formula & system & theory & remark & ΔW_sep per solute atom (Rice-Wang), solute at the most stable site of either fracture surface, negative for embrittlement [eV] \\
\hline
Ir impurity at the Σ9 (114)[1-10] symmetric tilt grain boundary in body-centered cubic Mo & one impurity atom per 0.84 nm² & PBEsol & only its sign in r2SCAN was checked against measurements & 0.29 \\